compound	symmetry	case	expt.	theory	remark	result
Ir3Ni3Cd2	Pmmm	-	-	LDA	-	DOS near EF (about ±0.2 eV) 1.411 states/eV per atom; highest spin magnetic moment among all atomic sites 0.000 μ_B
Hf2CSe	P63/mmc	-	-	rSCAN	-	DOS near EF (about ±0.2 eV) 0.168 states/eV per atom
Pt8TaZr	Cmmm	-	-	HSE06	-	DOS near EF (about ±0.2 eV) 0.613 states/eV per atom
Zr6Ge2N	P-31m	+2% biaxial strain in (11-20), no Poisson relaxation	-	HSE06	-	DOS near EF (about ±0.2 eV) 0.632 states/eV per atom; strain energy per atom 12.36 meV per atom; average in-plane normal stress (+ tensile, − compressive) 4.641 GPa
Zr2BAs	Cmcm	-	-	SCAN+rVV10	-	DOS near EF (about ±0.2 eV) 0.367 states/eV per atom
Hf2NbS3Te3	P3m1	-1% biaxial strain in the (0001) plane	-	rev-vdW-DF2	-	DOS near EF (about ±0.2 eV) 0.527 states/eV per atom; strain energy per atom 2.039 meV per atom; average in-plane normal stress (+ tensile, − compressive) -1.232 GPa
Ta6Sn2As	P-62m	-	-	HSEsol	-	DOS near EF (about ±0.2 eV) 0.643 states/eV per atom
PdNiMg4Ge2	P-6m2	using the Mg4PtPdGe2 cell parameters	-	r²SCAN	-	DOS near EF (about ±0.2 eV) 0.261 states/eV per atom
Mn2B	I4/mcm	-	-	LAK	-	DOS near EF (about ±0.2 eV) 0.764 states/eV per atom
IrFeMoGe	F-43m	-	-	rev-vdW-DF2	not the ground state	DOS near EF (about ±0.2 eV) 1.148 states/eV per atom; average Fermi velocity 2.081 10⁵ m/s; spin polarization near EF -16.93 %; highest spin magnetic moment among all atomic sites 2.192 μ_B
HfKS2	R-3m	-	-	HSE06	-	DOS near EF (about ±0.2 eV) 0.286 states/eV per atom; average Fermi velocity 7.235 10⁵ m/s
FeHfBa2O6	Fm-3m	-	-	PBEsol+SOC	-	DOS near EF (about ±0.2 eV) 0.400 states/eV per atom; highest spin magnetic moment among all atomic sites 1.648 μ_B; max. abs. orbital moment on a single atom 0.053 μ_B
MgAu2CoC	P4/mmm	on the lattice of MgRh2CoC	-	LDA+SOC	-	DOS near EF (about ±0.2 eV) 0.662 states/eV per atom; highest spin magnetic moment among all atomic sites 0.568 μ_B; max. abs. orbital moment on a single atom 0.035 μ_B
NiAu3Mo	C2/c	-	-	N12	-	DOS near EF (about ±0.2 eV) 0.911 states/eV per atom
Pt	Fm-3m	-	shear modulus 61 GPa (fcc, commercial purity), Young's modulus 171 GPa (298 K, commercially pure), C11 346.7 GPa (cubic, single crystal), C12 250.7 GPa (fcc, 298 K)	PBEsol	-	DOS near EF (about ±0.2 eV) 1.794 states/eV per atom; average Fermi velocity 4.367 10⁵ m/s; GH 66.20 GPa; isotropic Young's modulus in the Voigt–Reuss–Hill (VRH) scheme 184.6 GPa; C11 359.0 GPa; C12 256.1 GPa
AgHfGe2	P4/nmm	-	-	PBEsol	-	DOS near EF (about ±0.2 eV) 0.391 states/eV per atom; GH 65.86 GPa; isotropic Young's modulus in the Voigt–Reuss–Hill (VRH) scheme 168.0 GPa; C11 198.5 GPa; C12 107.8 GPa; C13 85.94 GPa
Bi2SnZr6	P-62m	-	-	LDA	-	DOS near EF (about ±0.2 eV) 0.467 states/eV per atom
SnCoCuAg	Pmmm	-	-	r²SCAN	-	DOS near EF (about ±0.2 eV) 0.632 states/eV per atom; average Fermi velocity 3.828 10⁵ m/s
Pt7V	Fm-3m	-	-	optPBE-vdW	-	DOS near EF (about ±0.2 eV) 1.517 states/eV per atom; spin polarization near EF 28.45 %; highest spin magnetic moment among all atomic sites 1.569 μ_B
SnNiPd2	P4/mmm	-	-	HSE06	doubtful: the average over energy may be far from the value at the Fermi level itself, and can even change the other way	DOS near EF (about ±0.2 eV) 0.339 states/eV per atom
ZnAuRhTa	I-4m2	-	-	BEEF-vdW	-	DOS near EF (about ±0.2 eV) 1.038 states/eV per atom; average Fermi velocity 2.040 10⁵ m/s
InAuPd	I4mm	uniaxial [001] strain of -2.25%, laterally clamped	-	WC	-	DOS near EF (about ±0.2 eV) 0.360 states/eV per atom; average Fermi velocity 10.33 10⁵ m/s
SnAg4Sb	P4mm	-	-	LDA	-	DOS near EF (about ±0.2 eV) 0.276 states/eV per atom
Al3Cu3Ag	R3m	-	-	PBEsol	-	DOS near EF (about ±0.2 eV) 0.336 states/eV per atom